K₃RbMgAs₂ in R3m | PBEsol0 | calculated Eg (direct): 1.669 eV
ordered Hf₀.₇₅Ti₀.₂₅O₂ in C2/m, -1.6% (001) biaxial strain | HSE06 | calculated Eg (direct): 4.305 eV
ZrSSe in C2/m | HSE06 | calculated Eg (direct): 1.265 eV
ZrFeRhGa in F-43m, -0.75% biaxial strain in the (001) plane | HSEsol (remark: doubtful) | calculated Eg (direct): 0.745 eV
NbRhSi in F4̄3m | WC | calculated Eg (direct): 0.775 eV
ordered W₀.₇₅Mo₀.₂₅Se₂ in P6̄m2, +1.2% (0001) biaxial strain | r2SCAN | calculated Eg (direct): 1.198 eV
MgAg₂SnS₄ in I4̄2m | TASK | calculated Eg (direct): 1.668 eV
ScTaO₄ in I4₁/a | r²SCAN+D3(BJ)-ATM | calculated Eg (direct): 4.667 eV